Simulation summary

r2SCAN meta-GGA predicts that Li2PtO3 (lithium platinate) [Fddd, #70] has a mass density of 7.65 g cm⁻³, an energy above the convex hull of competing phases of -78 meV per atom and a cohesive energy per atom of 4.39 eV atom⁻¹.

r²SCAN+rVV10 gives SiS2F12 [P-3, #147] a mass density of 2.63 g cm⁻³, an energy above the convex hull of competing phases of 13 meV per atom and a cohesive energy per atom of 3.74 eV atom⁻¹.

r²SCAN+rVV10 gives Bi2Y4KTe3 [R-3m, #166] a mass density of 6.17 g cm⁻³, an energy above the convex hull of competing phases of 9 meV per atom, a cohesive energy per atom of 4.53 eV atom⁻¹ and an electronic density of states at the Fermi level N(E_F) of 0.18 per eV per atom.

r²SCAN+rVV10 gives CdCs2GeSe4 [Pca2_1, #29] a mass density of 4.82 g cm⁻³, an energy above the convex hull of competing phases of 21 meV per atom and a cohesive energy per atom of 3.18 eV atom⁻¹.

r2SCAN meta-GGA predicts that ReWV3 [I4mm, #107] has a mass density of 12.48 g cm⁻³, an energy above the convex hull of competing phases of 16 meV per atom, a cohesive energy per atom of 6.16 eV atom⁻¹ and an electronic density of states at the Fermi level N(E_F) of 0.54 per eV per atom.

r2SCAN meta-GGA gives W7V [Im-3m, #229] a mass density of 17.80 g cm⁻³, an energy above the convex hull of competing phases of -2 meV per atom, a cohesive energy per atom of 7.61 eV atom⁻¹ and an electronic density of states at the Fermi level N(E_F) of 0.38 per eV per atom.

r2SCAN meta-GGA predicts that SnCo3Ge2 [P-62m, #189] has a mass density of 8.33 g cm⁻³, an energy above the convex hull of competing phases of 80 meV per atom, a cohesive energy per atom of 4.19 eV atom⁻¹ and an electronic density of states at the Fermi level N(E_F) of 0.29 per eV per atom.

r²SCAN+rVV10 predicts that BaC2 (barium carbide) [C2/m, #12] has a mass density of 3.91 g cm⁻³ and a cohesive energy per atom of 5.97 eV atom⁻¹. Measurements on BaC2 (tetragonal, I4/mmm) find a density of 3.895 g/cm³ (X-ray).

r2SCAN meta-GGA gives Li2Na4O [P-3m1, #164] a mass density of 1.27 g cm⁻³, an energy above the convex hull of competing phases of 189 meV per atom, a cohesive energy per atom of 2.13 eV atom⁻¹ and an electronic density of states at the Fermi level N(E_F) of 0.25 per eV per atom.

r2SCAN meta-GGA gives Ti4Pd3CaO12 [I23, #197] a mass density of 5.85 g cm⁻³ and a cohesive energy per atom of 5.82 eV atom⁻¹.

r2SCAN meta-GGA predicts that SiC2 (silicon dicarbide) [P4_2/mmc, #131] has a mass density of 2.03 g cm⁻³, an energy above the convex hull of competing phases of 706 meV per atom, a cohesive energy per atom of 6.13 eV atom⁻¹ and an electronic density of states at the Fermi level N(E_F) of 0.14 per eV per atom.

r²SCAN+rVV10 gives WNb2ThO10 [Cmm2, #35] a mass density of 6.47 g cm⁻³, an energy above the convex hull of competing phases of 57 meV per atom and a cohesive energy per atom of 7.05 eV atom⁻¹.